Calculated properties

Crystal, System, Functional, Remark, Result
non-crystalline Ga-Zn oxide of metal composition Ga:Zn = 1:1, "Zn atom (bonded to 5 O; 3.78 Å from the defect) at an O vacancy holding two H (charge +2; as one H on metal and a hydroxyl; the missing O was bonded to 2 Ga and 1 Zn; nearest metals Ga at 1.8 Å, Zn at 2.2 Å, Ga at 2.9 Å, Zn at 3.1 Å and Ga at 3.2 Å)", DFT (r2SCAN), such values missed their lab check; a learned potential made the glass, zinc-67 quadrupolar coupling C_Q 18.6 MHz; ηQ 0.58
an O vacancy near the interface of amorphous HfO2 on amorphous SiO2 (model 2), "5.3 Å into the amorphous SiO2 from interface 1, total charge 0, reaction: Si-Si + H2O → Si-OH + H-Si", DFT (r2SCAN), one path at one site in one model; only H's modes are counted; not checked against measurements, "ZPE correction to Ea,fwd with ordinary hydrogen (protium) -0.118 eV; ZPE correction to the forward barrier (D) -0.084 eV; change in reverse barrier height due to zero-point energy, H case -0.047 eV; zero-point vibrational energy correction to the reverse activation barrier, deuterium isotope -0.033 eV; zero-point energy correction to the reaction energy, with hydrogen -0.071 eV; ΔZPE of reaction for D -0.050 eV"